First-principles data

When the gas-phase reaction Y(iPr-fmd)3 + NH3 → Y(NH2)(iPr-fmd)2 + HiPr-fmd (iPr-fmd: N,N'-diisopropylformamidinato) is calculated with r2SCAN-D4//PBE0-D3(BJ) (remark: not checked against measurements; the saddle lies below the separated products; the barrier from the reactants' complex may be much higher), the Δ‡H (one step, 298 K, from separated reactants) is -8.0 kJ/mol.
We ran RPBE on rescaled rev-vdW-DF2 geometries on substitutional In at a top-layer Si site of the Si-terminated CoSi$_{2}$(111) surface (remark: the same calculation in rev-vdW-DF2 missed its lab check on pure metals; the thin clean slab is slightly more stable with its upper planes slid) and found that its substitutional impurity formation energy (μ_In set by gaseous InH$_{3}$ minus 3/2 H$_{2}$, μ_Si by bulk solid Si) is -1.36 eV and its E$_{seg}$ (vs. equivalent site 6.1 Å deep, negative when this site is preferred) is -1.70 eV.
When a 180° domain wall of (010) orientation in HfO$_{2}$ in its polar orthorhombic Pca2_1 structure (tetragonal motif preserved, 0.5 u.c. polar-layer shift, strains ε$_{aa}$ = +3% and ε$_{bb}$ = 0% transverse to the polarization) is calculated with r2SCAN+rVV10, the mean bond distance around Hf atoms in the domain interior is 2.160 angstrom, the avg. Hf bond length, DW region is 2.140 angstrom and the mean Hf bond length at the transition state for domain-wall motion is 2.203 angstrom.
We ran transition-state theory on optB88-vdW//r2SCAN+rVV10 on (diisopropylamino)silane adsorbed on a-Si$_{3}$N$_{4}$ with an areal density of 4.3 per nm² for NH$_{2}$ and 4.3 per nm² for NH (1.16 nm² supercell, gas pressure 10 Pa) (remark: not checked against measurements; one patch of a glass that a learned potential made; the slab has a lower form) and found that its log10 of the equilibrium fractional coverage of the molecular (non-dissociated) precursor state at 250 °C, ignoring its reactions is -6.7.
We ran DD-r2SCAN on a substitutional antimony impurity at the indium site (Sb$_{\mathrm{In}}$) in bixbyite In$_{2}$O$_{3}$ (ground-state structure at each charge state q) (remark: not checked against measurements) and found that its relaxation volume in charge state +2 with the Fermi level at the valence band maximum is -1.4 Å³, its defect relaxation volume in charge state +2 at E$_{F}$ = E$_{CBM}$ is 10.0 Å³, its linear strain dependence of the formation energy under in-plane biaxial tension on (001), defect charge +2, Fermi level pinned at the valence band edge is 16 meV/%, its strain sensitivity of the defect formation energy under [110] uniaxial tensile stress, signed minimum over orientations (q = +2, Fermi level at VBM) is -15 meV/% and its maximum strain derivative of the defect formation energy over orientations, uniaxial tension along [110], charge state +2, Fermi level at the VBM is 26 meV/%.
We ran scalar-relativistic PBE0 on the Si–Te pair (neutral atoms, isolated) (lowest state found, E(AB) − E(A) − E(B)) (remark: not checked against measurements) and found that its interaction energy at a separation of 0.25 Å is 7757.3 eV, its interaction energy at a separation of 0.3 Å is 5175.0 eV, its interaction energy at a separation of 0.35 Å is 3583.6 eV, its interaction energy at a separation of 0.4 Å is 2525.3 eV, its interaction energy at a separation of 0.45 Å is 1827.1 eV and its interaction energy at a separation of 0.5 Å is 1358.4 eV.
When bis(cyclopentadienyl)dimethylhafnium adsorbed on a-TiO$_{2}$ with an OH site density of 4.1 sites/nm² (supercell area of 1.46 nm²) is calculated with rev-vdW-DF2//r2SCAN+rVV10 (remark: not checked against measurements; one patch of a glass that a learned potential made), the molecular adsorption energy (negative if bound) is -0.90 eV.
When a shorted capacitor of polar (Pca21) Hf0.5Zr0.5O2 (111) between Rh(111) electrodes (4 cation planes thick, ordered alloy, fcc Rh strained to fit the film, abrupt single-domain model, polarization counted from cubic fluorite, planes counted from the interface that the polarization points away from) is calculated with r2SCAN+rVV10 (remark: not checked against measurements), the plane-resolved DOS at E = E$_{F}$ in cation plane no. 1 is 0.050 per eV per cation, the plane-resolved DOS at E = E$_{F}$ in cation plane no. 2 is 0.0032 per eV per cation, the plane-resolved DOS at E = E$_{F}$ in cation plane no. 3 is 0.0044 per eV per cation and the plane-resolved DOS at E = E$_{F}$ in cation plane no. 4 is 0.079 per eV per cation.